First-principles data

crystal & case & method & remark & IP [eV] \\
\hline
PtS$_{2}$ (platinum disulfide) & free-standing 2D crystal & PBE & - & 6.3 \\
Ga$_{2}$SeS & free-standing 2D crystal & HSE06 & doubtful & 6.5 \\
HfZrS4 & sheet & r²SCAN & - & 6.8 \\
HgGeSe$_{2}$ & free-standing 2D crystal & PBEsol & doubtful & 5.5 \\
Bi$_{4}$SeTe$_{5}$ & free-standing 2D crystal, -1% uniaxial strain along the shortest lattice vector & PBE & doubtful & 5.6 \\
CoBr$_{2}$ (cobalt(II) bromide) & free-standing 2D crystal, +0.8% uniaxial strain along the shortest lattice vector & revPBE & - & 5.7 \\
HfS$_{3}$ (hafnium trisulfide) & free-standing 2D crystal & HSEsol & - & 6.5 \\
SbAlSe$_{2}$Te & free-standing 2D crystal & r²SCAN & doubtful & 5.2 \\